First-principles data

Formula & Symmetry & Case & Theory & Remark & Result \\
\hline
amorphous In-Zn oxide (In:Zn = 2:1) & - & O atom (bonded to 2 In and 2 Zn; to 1 In and 2 Zn without the defect; 3.04 Å from the defect) at interstitial H (charge -1; as a hydroxyl; nearest metals Zn at 2.5 Å, In at 2.6 Å, In at 2.6 Å, Zn at 2.7 Å and In at 2.9 Å) & r²SCAN & such values missed their lab check; a learned potential made the glass; it may ionize in a larger cell; metals trap two of the electrons, and in HSE06 such forms are almost never as stable as charge +1; includes a lasting rearrangement of the glass & NQCC C_Q for ¹⁷O 1.92 MHz; asymmetry parameter of the nuclear quadrupole interaction 0.35 \\
a-Hf₂Si₂O₅N₂ & - & reaction Si-N + HBr → Si-Br + H-N of one molecule with one Si-N bond, at one 1.72 Å bond picked as typical, with the attacked Si bonded to 2 O and 2 N, and the leaving N to 3 Si at angles of 109° and 128° to the bond & PBE0-D3(BJ) on r2SCAN+rVV10 geometries & the same calculation in r2SCAN+rVV10 missed its lab check on reaction energies; a learned potential made the glass; other bonds change too; the search is unsure in glasses with a metal; the molecule splits at another bond first; the attacked bond doesn't fully break & reaction energy relative to the gas-phase molecule and the pristine glass (negative = exothermic) 0.96 eV \\
Nb/Ir(100), single adatom at a close-packed step & - & - & transition-state theory on RPBE with r2SCAN+rVV10's prefactor & the same calculation in r2SCAN+rVV10 missed its lab check on barriers & on-terrace surface-diffusion hopping rate per path at 25 °C 3.2e-08 s⁻¹; on-terrace surface-diffusion hopping rate per path at 100 °C 0.00033 s⁻¹; on-terrace surface-diffusion hopping rate per path at 250 °C 12 s⁻¹; on-terrace surface-diffusion hopping rate per path at 400 °C 4100 s⁻¹ \\
GaP (gallium monophosphide) & F4̄3m & interstitial nickel at the 90° Shockley partial with an gallium core, Burgers vector 1/6⟨112⟩, line along ⟨110⟩, glide plane (111), core structure: glide set, with the double-period reconstruction, one defect per 15.4 Å of line & HSE06 on r2SCAN geometries & not checked against measurements & equilibrium charge state q at the dislocation core for E_F = E_VBM + E_g/2 1 e; stable q (bulk site, E_F − E_V = E_g/2) 0.00 e; bulk defect level (+1/0) above E_v 0.70 eV \\
indium zinc oxide (amorphous, 1 In per 2 Zn) & - & O atom (of a hydroxyl; neighbours In at 2.17 Å (which has 5 O), In at 2.33 Å (6 O), In at 2.34 Å (5 O); H at 0.970 Å; 0.97 Å from the defect) at interstitial H (charge +1; as a hydroxyl; nearest metals In at 2.5 Å, In at 2.5 Å, In at 2.6 Å, In at 2.7 Å and In at 3.5 Å) & r²SCAN & not checked against measurements; a learned potential made the glass; includes a lasting rearrangement of the glass; without the cell's charged background, about 0.2 eV higher per unit of positive charge; with the core hole its sign may differ & O 1s BE shift (initial state only) vs. mean O BE of the defect-free film 1.14 eV; defect-induced initial-state shift in the O 1s binding energy of the same atom 1.62 eV \\
vacuum-separated Hf₀.₅Zr₀.₅O₂ (100) slab containing 6 cation planes and constructed from the antipolar orthorhombic structure (space group Pbca) & - & indexed on a 10.0 × 5.2 × 5.1 Å cell, Hf and Zr in alternate planes, with 2 NH3 taken up on each face per 27 Å² cell & r2SCAN+rVV10 & not checked against measurements & interlayer relaxation between cation layers 1 and 2 relative to the bulk (numbered from the surface, averaged over both faces) -1.4 %; interlayer relaxation between cation layers 2 and 3 relative to the bulk (numbered from the surface, averaged over both faces) 0.1 %; interlayer relaxation between cation layers 3 and 4 relative to the bulk (numbered from the surface, averaged over both faces) -0.1 % \\
monoclinic HfO2(001) on amorphous SiO2 & - & Si atom (bonded to 4 O at 1.56 to 1.79 Å; 3.5 Å from the defect's centre; 2.9 Å into the amorphous SiO2 from the interface) at an O vacancy (charge +2; 3.4 Å into the amorphous SiO2 from the interface) in a stack & HSE06 ΔSCF & atoms' shifts narrowly missed their lab check; one small model of the interface; atoms move off their sites; the frozen core made Si's shifts 12% too large in test molecules & E_B − ⟨E_B⟩ for Si 2p (average taken inside the amorphous SiO₂ without the defect) 1.39 eV \\
amorphous In-Ga-Zn oxide (In:Ga:Zn = 2:1:3) & - & In atom (bonded to 5 O at 2.10 to 2.18 Å), defect-free, quenched sample 3 & r²SCAN & such values missed their lab check, which had only other elements; a learned potential made the glass & nuclear quadrupole interaction constant C_Q(¹¹⁵In) 206 MHz; asymmetry parameter of the nuclear quadrupole interaction 0.62 \\